- O vacancy near the interface of HfO2/SiO2 on Si(001), 3.5 Å into the amorphous HfO2 from interface 2, the first interface of SiO2 with HfO2, at a site bonded to 3 Hf: hybrid DFT (HSE06) (remark: one site in one model; one charge is only metastable; the glass itself may hold the carrier; the defect moves or rebonds away from this site; a lower structure may be missing; this method missed its lab check) E_t − E_v (+2/0), Si 1.69 eV, CTL (+2/0) depth below the Si CBM -0.56 eV, E(+2/0) − E_V, with E_V of amorphous SiO2 5.19 eV, (+2/0) charge transition level below the CBM of amorphous SiO2 2.28 eV, E(+2/0) − E_V, with E_V of amorphous HfO2 4.88 eV, (+2/0) charge transition level below the CBM of amorphous HfO2 0.67 eV
- Si vacancy near the interface of SiO2 on Si(001) under 1.5% biaxial compression, 2.1 Å into the Si from interface 1, at a site bonded to 4 Si: hybrid DFT (HSE06) (remark: one site in one model; one charge is only metastable; not converged with the cell's size; this method missed its lab check) E_t − E_v (+2/+1), Si -0.14 eV, CTL (+2/+1) depth below the Si CBM 1.08 eV, E(+2/+1) − E_V, with E_V of amorphous SiO2 3.40 eV, (+2/+1) charge transition level below the CBM of amorphous SiO2 4.07 eV